Computed values

We ran LDA+U on a slab cut parallel to the (111) plane of Br6Cs2Mn (approximately 12 Å thick, indexed in the ordered unit cell, with Tl on the outermost Cs sites) and found that its largest local spin magnetic moment μ_spin is 3.462 Bohr magnetons.